Computed values

r²SCAN+rVV10 gives the reaction Hf(NEtMe)4 → C12H31HfN4* + H* (by C-H scission; Hf(NEtMe)4 = tetrakis(ethylmethylamido)hafnium) at a full inhibitor layer of butylphosphonic acid (bound by BuPO3H2 → PC4H10O3* + ½ H2; 5.4 per nm²), less one molecule per cell, on clean W(110) surface (supercell area of 1.48 nm²) (remark: not checked against measurements; a higher saddle may lie on the way; an unconfirmed saddle; the reference layer relaxed to a lower form) a transition-state energy relative to the separated reactants of 1.80 eV, an activation barrier relative to the adsorbed state of 2.51 eV and a shift of the transition-state energy by the inhibitor, inhibited less uninhibited surface, each at its best site of 5.21 eV.
rev-vdW-DF2//r²SCAN+rVV10 predicts that the reaction O-H* + MoCl5 → O-MoCl4* + HCl at a full inhibitor layer of CF3COOH (bound by CF3COOH + OH* → C2O2F3* + H2O; 3.4 per nm²) on amorphous SiO$_2$ with 4.1 OH/nm² (supercell area of 1.45 nm²) (remark: not checked against measurements; a higher saddle may lie on the way; one patch of a glass that a learned potential made; the slab has a lower form) has a transition-state energy relative to the separated reactants of 1.99 eV, an activation barrier relative to the adsorbed state of 2.47 eV and a shift of the transition-state energy by the inhibitor, inhibited less uninhibited surface, each at its best site of 2.30 eV.
rev-vdW-DF2//r²SCAN+rVV10 gives the reaction [C6H5N]H* + SiH3(NiPr2) → [C6H5N]SiH3* + HNiPr2 (SiH3(NiPr2) = (diisopropylamino)silane) at a full inhibitor layer of aniline (bound by aniline → C6H6N* + ½ H2; 5.4 per nm²) on bare Cu(111) (1.48 nm² cell) (remark: not checked against measurements; from a constrained structure, not a true saddle) a transition-state energy relative to the separated reactants of 6.04 eV and an activation barrier relative to the adsorbed state of 6.45 eV.
ωB97M-V//r²SCAN+rVV10 predicts that the reaction O-H* + SiH3Me → O-SiH2Me* + H2 (SiH3Me = methylsilane) on amorphous Al$_2$O$_3$ with 7.2 OH/nm² (supercell area of 1.11 nm²) (remark: r2SCAN+rVV10 missed its lab check on barriers; a higher saddle may lie on the way; one patch of a glass that a learned potential made; other bonds change too; the slab has a lower form) has a transition-state energy relative to the separated reactants of 0.39 eV.
r²SCAN+rVV10 predicts that the reaction O-H* + HfCl4 → O-HfCl3* + HCl at a full inhibitor layer of (dimethylamino)trimethylsilane (bound by SiMe3(NMe2) + H* → SiC3H9* + C2H7N; 2.0 per nm²), less one molecule per cell, on β-phase Si$_3$N$_4$(0001) covered by 6.0 OH and 6.0 NH per nm² (supercell area of 1.50 nm²) (remark: not checked against measurements; from a constrained structure, not a true saddle; the slab has a lower form) has a transition-state energy relative to the separated reactants of -0.34 eV, an activation barrier relative to the adsorbed state of 1.48 eV and a shift of the transition-state energy by the inhibitor, inhibited less uninhibited surface, each at its best site of -0.43 eV.
optB88-vdW//r²SCAN+rVV10 predicts that the reaction RuO4 → RuO3* + O* at a full inhibitor layer of acetylacetone (enol) (bound by Hacac → C5H7O2* + ½ H2; 2.5 per nm²) on clean Ru(0001) surface (supercell area of 1.57 nm²) (remark: not checked against measurements; the inhibitors move aside, over an unknown barrier) has a transition-state energy relative to the separated reactants of -3.14 eV, a shift of the transition-state energy by the inhibitor, inhibited less uninhibited surface, each at its best site of 1.42 eV and a reaction energy to the adsorbed products, relative to the separated reactants of -4.14 eV.
r²SCAN+rVV10 predicts that the reaction O-H* + HfI4 → O-HfI3* + HI at a full inhibitor layer of bis(dimethylamino)dimethylsilane (bound by SiMe2(NMe2)2 + H* → SiC4H12N* + C2H7N; 1.7 per nm²) on amorphous HfO$_2$ with 6.7 OH/nm² (supercell area of 1.19 nm²) (remark: not checked against measurements; an unconfirmed saddle; one patch of a glass that a learned potential made; other bonds change too) has a transition-state energy relative to the separated reactants of -1.01 eV and a shift of the transition-state energy by the inhibitor, inhibited less uninhibited surface, each at its best site of 1.13 eV.